First-principles data

PET-OMat-S (machine-learned potential) predicts that a neutral Ti-on-Ga antisite defect (site 2 of 2) in D022-Ga3Ti (36-atom supercell, Ti-rich conditions) has a formation energy of -0.6 eV.